Computed values

crystal; space group; theory; result
Sc3Pd2Ga9; Immm; r2SCAN; "average Bader volume of Sc 12.1 Å3; average Bader volume of Pd 19.3 Å3; average Bader volume of Ga 17.6 Å3"
In3O3(PO4); R3m; r2SCAN; "average Bader volume of In 13.2 Å3; average Bader volume of P 2.8 Å3; average Bader volume of O 15.8 Å3"
devitrite (Na2Ca3Si6O16); -; r2SCAN; "average Bader volume of Na 9.1 Å3; average Bader volume of Ca 12.7 Å3; average Bader volume of Si 2.8 Å3; average Bader volume of O 17.6 Å3"
Am(BH4)2; Fdd2; r2SCAN; "average Bader volume of Am 21.7 Å3; average Bader volume of B 3.8 Å3; average Bader volume of H 9.9 Å3"
HfMoGa6; P4/mmm; r2SCAN; "average Bader volume of Hf 14.4 Å3; average Bader volume of Mo 17.2 Å3; average Bader volume of Ga 15.8 Å3"
Rb5Pu3O12; P-62m; r2SCAN+U; "average Bader volume of Rb 24.6 Å3; average Bader volume of Pu 14.7 Å3; average Bader volume of O 16.4 Å3"
CoTaTe2; P3m1; r2SCAN+rVV10; "average Bader volume of Co 13.3 Å3; average Bader volume of Ta 14.9 Å3; average Bader volume of Te 33.3 Å3"
Ba3Sr3AuZn2; Imm2; r2SCAN; "average Bader volume of Ba 37.1 Å3; average Bader volume of Sr 27.9 Å3; average Bader volume of Au 57.2 Å3; average Bader volume of Zn 52.1 Å3"